Calculated properties

Calculations on the reaction Sn-O-H* + SiMe3(NMe2) → Sn-O-SiMe3* + HNMe2 (next cycle's ligand exchange; following O-H* + SnCl4 → O-SnCl3* + HCl and then O-SnCl3* + H2O → O-SnCl2(OH)* + HCl and then O-SnCl2(OH)* + H2O → O-SnCl(OH)2* + HCl and then O-SnCl(OH)2* + H2O → O-Sn(OH)3* + HCl; the grafted Sn is bonded to one O and one OH of the surface) on α-cristobalite SiO2(101) surface with 4.9 single silanol groups/nm² (periodic cell with a 1.63 nm² cross section) with r²SCAN+rVV10 (remark: the reference surface relaxed to a lower form; the saddle covers only a later part of the step; the starting fragment isn't quite the equation's; so low a frequency is only rough) yield a lower limit on νi of the TS imaginary mode of 89 1/cm.